Ti3Nb2Al2C3 (space group R-3m) / r²SCAN-L / electronic density of states near the Fermi level (within about 0.4 eV): 0.362 states/eV per atom
Hf2TaIr (space group P4/mmm) / DFT (PBEsol) / electronic density of states near the Fermi level (within about 0.4 eV): 0.841 states/eV per atom
Hf5Ti5Ge6 (space group Amm2) / DFT (r2SCAN) / electronic density of states near the Fermi level (within about 0.4 eV): 0.552 states/eV per atom
Ca2PdNi3As4 (space group P-4m2, tetragonal) / DFT-LDA / electronic density of states near the Fermi level (within about 0.4 eV): 0.565 states/eV per atom